Calculated properties

r²SCAN predicts that tetragonal ScTaGe (P4/nmm, tetragonal) has a bulk modulus B0 of 127 GPa.